First-principles data

[CuF3(H2O)]⁻(aq) (square planar, doublet) was studied in B3LYP-D4/C-PCM with no outer waters, where its r(Cu–F) equals 1.890 Å and its Cu–O(H2O) bond length equals 2.047 Å. CuF(H2O)5⁺ (aq) (octahedral, doublet) was studied in B3LYP-D4/C-PCM with no outer waters, where its r(Cu–F) equals 1.868 Å, its d_min(Cu–OH2) equals 2.019 Å and its Cu–H2O bond length (max) equals 2.341 Å.